First-principles data

Si dangling bond back-bonded to three C atoms near the interface of SiO2 on the polar (0001) and (000-1) faces of 4H-SiC, 0.8 Å into the 4H-SiC from interface 1, the Si face, (0001), of 4H-SiC against SiO2, total charge 0, reaction: Si• + H2 → Si-H + H by HISS + transition-state theory with a kT/h prefactor (remark: one path at one site in one model; the released atom ends up bonded, not free; the same calculation in HSE06 missed its lab check) -> base-10 logarithm of the zero-point-corrected forward rate in s⁻¹ at 125 °C 0.7, base-10 logarithm of the zero-point-corrected forward rate in s⁻¹ at 400 °C 5.9, log10(k_rev/s⁻¹) with zero-point energy correction at 125 °C -15.9, log10(k_rev/s⁻¹) with zero-point energy correction at 400 °C -3.9
N DB (backed by 2 Si) near the Si(110)/nitrided SiO2 interface, 0.3 Å into the amorphous SiO2 from interface 2, total charge +1, reaction: N-H + H in a bond of the channel → bare N + H2 by HSE06 + transition-state theory with a kT/h prefactor (remark: one path at one site in one model; a route with other bond changes is lower; not checked against measurements) -> base-10 logarithm of the zero-point-corrected forward rate in s⁻¹ at 125 °C -15.4, base-10 logarithm of the zero-point-corrected forward rate in s⁻¹ at 400 °C -3.6
regular Si-Si bond near the SiO2/Si0.75Ge0.25(001) interface with Si0.75Ge0.25 strained to Si, 1.6 Å into the Si0.75Ge0.25 from interface 1, total charge 0, reaction: Si-Si + H2 → Si-H + H-Si by r2SCAN + transition-state theory with a kT/h prefactor (remark: one path at one site in one model; the reactants have a lower arrangement; not checked against measurements) -> base-10 logarithm of the zero-point-corrected forward rate in s⁻¹ at 125 °C -5.7, base-10 logarithm of the zero-point-corrected forward rate in s⁻¹ at 400 °C 2.1